alpha-quartz SiO$_{2}$, ($\mathrm{Cu_{i}}$–$\mathrm{Ga_{Si}}$) defect complex, charge -1, spin 1/2, about C1 symmetry, nucleus: Cu with 2 O at 1.96 to 2.29 Å and 1 Si at 2.34 Å, part of the defect and with the most spin by DD-PBE0 on HSE06 geometries (remark: transition-metal guests' couplings missed their lab check; this charge is never the stable one) → isotropic ⁶³Cu HFCC 3042 MHz, ⁶³Cu anisotropic hyperfine constant b (A∥ = a + 2b) 47.8 MHz
cubic Y2O3 in Ia-3, Cu on Y's site, charge -1, spin 1/2, on the Y site with 6 O at a mean 2.28 Å, about C1 symmetry, nucleus: Cu with 4 O at 1.96 to 2.13 Å, part of the defect and with the most spin by DD-PBE0 on HSE06 geometries (remark: transition-metal guests' couplings missed their lab check; much of the isotropic part may be the PAW potential's error; the orbital term is left out, and may be large) → isotropic ⁶³Cu HFCC -320 MHz